[DFT-r2SCAN] B20 iron monogermanide (P2₁3): average formation energy E_f for a vacancy set = 0.69 eV
[DFT-r2SCAN] cubic TiTaTc₂ (Fm3̄m), (111) face: E_surf = 3.2 J m-2
[DFT-r2SCAN] delta-FeAl₃Si₂ (Pbcn): volume per atom = 14 Å³/atom
[DFT-r2SCAN] CrB-type HfAl (Cmcm), (061) surface: work function φ = 4.4 eV